Calculated properties

Calculations on monoclinic AlVO$_{3}$ (aluminum vanadium oxide) [#11] with r2SCAN + spin-orbit coupling yield a μ$_{orb}$ of V (spins ∥ [1 0 0.01]) of -0.034 μB and a μ$_{orb}$ of V (spins ∥ [−0.20 1 −0.68]) of -0.024 μB.
With r2SCAN with HSE06 band edges, we obtain for the Nb$_{Ti}$ defect in triclinic Hf$_{3}$TiO$_{8}$ (hafnium titanium oxide) [#2] (in the growth that favours it most) (remark: further charges may be stable) a formation energy in the +1 charge state with the Fermi level at the valence band maximum of -3.51 eV, a formation energy in the 0 charge state with the Fermi level at the valence band maximum of 0.35 eV and a formation energy in the -1 charge state with the Fermi level at the valence band maximum of 5.89 eV.
Calculations on the Cd$_{Ag}$ defect in monoclinic Ag$_{2}$SeO$_{3}$ [#14] (site 4e at 0.23 0.08 0.13) with r2SCAN with HSE06 band edges yield an E$_{c}$ − ε(−/+) of 0.50 eV.
With HSE06, we obtain for As on B's site in cubic BAs [F-43m] (remark: further charges may be stable) a ZPL energy for electron capture by the +2 charge state of 1.04 eV, a Franck–Condon shift for electron capture at charge +2 of 0.11 eV, a mean phonon energy E$_{ph}$ for capture of an electron by the +2 charge state of 45 meV, an emission maximum assuming radiative electron capture by a center of charge +2 of 0.93 eV and a free-to-bound emission linewidth at room temperature (electron capture in charge state +2) of 0.20 eV.